Compound; Symmetry; Method; Remark; Mixing energy relative to Ba2Ag2S2Se and Sr2Ag2S2Se in the C2/m structure [meV per atom]
BaSrAg2S2Se; Cm; LDA (VWN); doubtful: it includes the strain energy of another functional's geometry; 4.912